Simulation summary

A C atom (in C4O4W; bonded to O and W, and to Cu of the surface; one of 2 alike) of the adsorbed product of the step W(CO)5* → W(CO)4* + CO* (earlier: W(CO)6 dissociates at its bond to CO) on clean Cu(111) (θ = 1.14 nm⁻²) was studied in r2SCAN on r2SCAN+rVV10 geometries (remark: the product may have lower forms), where its net Bader charge of the carbon atom in the ground state equals 0.75 e, its Bader charge on core-ionised C, counting the hole's positive charge equals 0.10 e and its Bader electron gain ΔN of the adsorbate in response to core ionization (overestimates the transferred charge) equals 0.92.
the reaction CH3CCHCCH2* → CH2CCHCCH2* + H* on Al-terminated RuAl(100) precovered with 7.4 Al per nm² (1.07 nm² cell) was studied in harmonic transition-state theory on RPBE//rev-vdW-DF2, where its log10(k_1/s⁻¹), forward step, T = 200 °C equals -2.5, its log10(k_1/s⁻¹), forward step, T = 300 °C equals 0.1, its log10(k_1/s⁻¹), forward step, T = 400 °C equals 1.9 and its log10 k_b (s⁻¹ per site, unit coverages) at 300 °C equals 2.7.
Nb on Hf's site next to S on O's site in monoclinic HfO2 (space group P21/c) (charge -1, spin 1, on the O site with 3 Hf at a mean 2.08 Å, about C1 symmetry, nucleus: S with 1 Nb at 2.34 Å, 3 Hf at 2.37 to 3.06 Å and 1 O at 2.69 Å, part of the defect, 2.34 Å from the atom with the most spin) was studied in HSE06 (remark: the isotropic part lacks core polarization), where its ³³S A-tensor eigenvalue with the smallest absolute value equals -4.61 MHz, its principal component of A(³³S) with the second-largest magnitude equals -5.26 MHz and its ³³S HFC tensor principal component (largest in magnitude) equals -7.23 MHz.
Within G0W0@ωB97X-D3(BJ)//ωB97X-D3(BJ), gaseous AsHEt (name: ethylhydridoarsenic) (remark: not checked against measurements) is found to have a binding energy of occupied level 1, counted from the highest, with levels of like energy grouped of 8.6 eV, a binding energy of occupied level 2, counted from the highest, with levels of like energy grouped of 9.9 eV, a binding energy of occupied level 3, counted from the highest, with levels of like energy grouped of 10.2 eV, a binding energy of occupied level 4, counted from the highest, with levels of like energy grouped of 11.6 eV, a binding energy of occupied level 5, counted from the highest, with levels of like energy grouped of 13.0 eV and a binding energy of occupied level 6, counted from the highest, with levels of like energy grouped of 13.4 eV.
A vacancy–fluorine defect pair (V(Si)–Fᵢ) in 4H-silicon carbide (Si(k) site, total magnetization 2 μ_B (q = -1) and 1 μ_B (q = -2)) was studied in DD-r2SCAN (remark: the spin is unsure; from an extrapolated curve; such barriers missed their lab check, and real ones can be far lower), where its E_b,n (classical, CC diagram, q = -1 before capture) equals 0.05 eV.
The reaction Pb (adatom) + Si (top layer) → Pb (top layer) + Si (adatom) (an adatom's exchange into the top layer) on clean Si₀.₇₅Ge₀.₂₅(001)-(2×1) at the in-plane lattice constant of Si (−1.0% strain) (2.36 nm² surface cell) was studied in r2SCAN+rVV10 (remark: not checked against measurements; one random arrangement of the alloy), where its energy of reaction equals 0.35 eV.
Interstitial Ar in trigonal Te (space group P3121) was studied in DD-RSH-CAM, where its d_min(Ar–Te), q = 0 equals 3.11 Å.
Within HISS + one-dimensional multiphonon theory with HSE06 coupling, Ge on La's site in hexagonal La2O3 (space group P-3m1) (net spin 0 μB at charge +1 and 1 μB at charge 0) (remark: one charge is never the lowest (negative U); the carrier changes its orbital on the way; from an extrapolated curve; other routes probably dominate; such values missed their lab check badly, and real capture can be far faster) is found to have a direct multiphonon electron capture cross-section at 300 K, charge state +1 of 2.7e-17 cm².
Within r2SCAN, S diffusion along the coincidence interface of Ru(0001) with N-terminated TiN(111) (matched at 16:13 surface cells, rotated by 13.9°, TiN strained by 0.3% and 0.3%) (remark: this method missed its lab check; an idealized interface) is found to have an energy of substitutional S relative to the lowest-energy S configuration there of 0.00 eV and a relative energy of the substitutional S–vacancy pair on Ru sites, referenced to the most stable S state there of 0.58 eV.
Within rev-vdW-DF2 on r2SCAN+rVV10 geometries, one N2 molecule in Na₂Si₂O₅ with an amorphous structure (remark: not checked against measurements; a learned potential made the glass) is found to have a solution energy E_sol at the lowest-energy site (gas-phase reference, negative = bound, median over 5 simulation cells) of 0.07 eV.
Si₂H₆ adsorbed on (110)-oriented molybdenum after prior adsorption of 2.3 C₅H₅ groups per nm² (surface cell area 1.75 nm²) was studied in rev-vdW-DF2 (remark: this method missed its lab check on clean surfaces; an adsorbed state may be short-lived; it may split as it lands), where its adsorption energy ΔE_ads (exothermic negative) equals -0.40 eV.
Within r2SCAN, the recoil ejection of MgF3 from the surface of fluorinated MgO(111), with 13.1 bridging F per nm² (whole-group outward normal kick of MgF₃ (shared ligands counted), surface bonds 3 Mg-O + 6 F-Mg, Mg depth 0.96 Å below the highest atom, 0.91 nm² cell at 0 K) is found to have a mean Bader charge on the bonded O neighbors before the kick of -1.66 e.
Within B3LYP-D4/C-PCM, the first intermediate in the aqueous oxidation of the Si-Si bond of Si(OH)3-SiH2PH2 (a cluster model of phosphorus-doped silicon) by peracetic acid (3 further explicit waters, etchant at 1 mol/L, multistep oxidation; at this point: adduct) is found to have a d(Si–Si) for the bond to the leaving group of 2.370 Å.
Within optB88-vdW//rev-vdW-DF2, Al(CH3)2 adsorbed on Al/Ni-terminated NiAl(110) precovered with 3.0 Me-amd per nm² (1.64 nm² cell, Me-amd: N,N'-dimethylacetamidinate) (remark: the same calculation in rev-vdW-DF2 missed its lab check on clean surfaces) is found to have a formation energy w.r.t. Al(s) + CH₄(g) + H₂(g) of 0.44 eV.
a single Co adatom at a B step (with a triangular microfacet) of Zr(0001) was studied in PBEsol (remark: functionals disagree on its spin), where its energy change for attachment to the step from the lower terrace, relative to the terrace site equals -0.568 eV.
the Ag_2 cluster supported on bare rutile TiO₂(110) (most stable configuration found, no reaction with the surface) was studied in rev-vdW-DF2 (remark: the same calculation in r2SCAN+rVV10 missed its lab check; depends on the slab's thickness), where its energy released per atom when isolated adatoms aggregate into the cluster (positive if exothermic) equals 0.74 eV, its ΔE for detaching one adatom to infinite separation on the surface equals 1.47 eV, its formation energy per atom with respect to bulk metal equals 1.21 eV and its average binding energy per atom of the supported cluster, free-atom reference (positive = bound) equals 1.56 eV.
An O atom (bonded to 3 Ga; to 2 Ga without the defect; 2.34 Å from the defect) at interstitial H (charge -1; as H on metal; nearest metals Ga at 1.6 Å, Ga at 1.6 Å, Ga at 2.5 Å, Ga at 3.1 Å and Ga at 3.3 Å) in amorphous multicomponent oxide with In, Ga and Zn cations in a mole ratio of 1:4:1 was studied in r2SCAN (remark: not checked against measurements; a learned potential made the glass; usually not the lowest form at this charge; includes a lasting rearrangement of the glass; without the cell's charged background, about 0.2 eV higher per unit of positive charge; with the core hole its sign may differ), where its initial-state ΔBE(O 1s) vs. the O mean in the defect-free film equals -0.30 eV and its O 1s BE shift (initial state only, same atom, defective minus pristine) equals 0.16 eV.
the homogeneous gas reaction SiH(CH₃)₃ + CH₃ → SiH(CH₂)(CH₃)₂ + CH₄ (abstraction route) was studied in transition-state theory with Eckart tunneling on CCSD(T)//ωB97X-D3(BJ) (remark: this method's rates of abstraction were about tenfold off measurements), where its log10 rate constant (cm3 molecule-1 s-1, 100 °C, high-P limit) equals -19.0, its log10 rate constant (cm3 molecule-1 s-1, 200 °C, high-P limit) equals -17.8, its log10 rate constant (cm3 molecule-1 s-1, 300 °C, high-P limit) equals -17.0 and its log10 rate constant (cm3 molecule-1 s-1, 400 °C, high-P limit) equals -16.3.
the clean Rh(111) surface after uptake of 24.1 H atoms/nm² (0.75 nm² surface cell) was studied in r2SCAN+rVV10 (remark: a rebuilt layer, which a real surface needn't reach; r2SCAN+rVV10's magnetism here may be an artefact; this method missed its lab check on level shifts), where its work function equals 5.03 eV and its change in surface work function compared with the surface before modification equals -0.21 eV.
Within RPBE//rev-vdW-DF2, the reaction 5 MoCl5(g) + 34/3 SiH3CH3(g) → Mo5Si3(s) + 25/3 SiCl3CH3(g) + 31/2 H2(g) + 3 CH4(g) (remark: this method missed its lab check, putting depositions too far uphill) is found to have a reaction energy (electronic) of -20.65 eV, a reaction free energy ΔG(T = 200 °C, p_i = 1 bar for each gas) of -25.23 eV, a reaction free energy ΔG(T = 300 °C, p_i = 1 bar for each gas) of -26.10 eV and a reaction free energy ΔG(T = 400 °C, p_i = 1 bar for each gas) of -27.01 eV.
the gas-phase dissociative ionization e⁻ + AlCl(SMe) → AlCl + SMe⁺ (rearranged) + 2 e⁻ was studied in r2SCAN-D4//ωB97X-D3(BJ) (remark: not checked against measurements), where its reaction threshold energy from thermochemistry at 0 K equals 10.02 eV.
a bilayer of H-WSeTe (Te-W-Se from the bottom) on H-WSeTe (Se-W-Te from the bottom) in AbA BaB stacking (sites lettered from the bottom, anions in capitals) was studied in LDA (remark: not checked against measurements), where its valence band edge E_v relative to the vacuum above the top surface equals -5.467 eV and its CBM energy referenced to the top-surface vacuum level equals -4.329 eV.
A Ga atom (bonded to 4 O at 1.83 to 1.93 Å) (the higher in coupling of 2 such) in amorphous multicomponent oxide with In, Ga and Zn cations in a mole ratio of 2:3:1 (defect-free, melt-quenched sample 4) was studied in LAK on r2SCAN geometries (remark: such values missed their lab check; a learned potential made the glass), where its quadrupole interaction constant C_Q of the ⁷¹Ga nucleus equals 17.0 MHz.
H_i in a-In-Ga-Zn-O (In:Ga:Zn = 10:1:1) (sample #4, 177 atoms) was studied in HSE06 (relaxed in HSE06) + transition-state theory with r2SCAN prefactors (remark: a learned potential made the glass; the activation energy is too high, to judge by measurements), where its Arrhenius pre-exponential of the diffusivity as log10(D_0 in cm²/s), q = +1, T = 100–400 °C equals -2.5.